Computed values

crystal  space group  functional  ρ [g/cm³]  mean distance to the closest neighbouring atom [Å]  lattice constant a [Å]  min. NN distance for W [Å]  measured
tungsten silicide WSi₂  Fm-3m  PBE  7.805  2.550  5.889  2.550  WSi2 (I4/mmm): density = 9.86 g/cm³